Simulation summary

Calculations on Y2PtB3C3Bi (space group R3) (temperature: 300) with Boltzmann equation in PET-MAD, on a structure that the potential relaxed and DFT didn't yield a lattice thermal conductivity in its best direction at 300 K by the Boltzmann equation in a learned potential of 11.80 W/(m K), a lattice thermal conductivity in its worst direction at 300 K by the Boltzmann equation in a learned potential of 2.06 W/(m K), a ratio of the best direction's lattice thermal conductivity to the worst's at 300 K by the Boltzmann equation in a learned potential of 5.72, a mean lattice thermal conductivity with one isotope of each element at 300 K by the Boltzmann equation in a learned potential of 10.09 W/(m K), a mean width of the phonons, as a share of their frequency, at 300 K by the Boltzmann equation in a learned potential of 1.36 % and a share of the lattice thermal conductivity that is tunnelling between modes at 300 K by the Boltzmann equation in a learned potential of 5.25 %.
Calculations on ordered Mg0.75Cd0.25Sb2 (space group C222) (temperature: 300) with Boltzmann equation in PET-MAD, on a structure that the potential relaxed and DFT didn't yield a lattice thermal conductivity in its best direction at 300 K by the Boltzmann equation in a learned potential of 2.32 W/(m K), a lattice thermal conductivity in its worst direction at 300 K by the Boltzmann equation in a learned potential of 1.84 W/(m K), a ratio of the best direction's lattice thermal conductivity to the worst's at 300 K by the Boltzmann equation in a learned potential of 1.27, a mean lattice thermal conductivity with one isotope of each element at 300 K by the Boltzmann equation in a learned potential of 2.06 W/(m K), a mean width of the phonons, as a share of their frequency, at 300 K by the Boltzmann equation in a learned potential of 1.33 % and a share of the lattice thermal conductivity that is tunnelling between modes at 300 K by the Boltzmann equation in a learned potential of 3.52 %.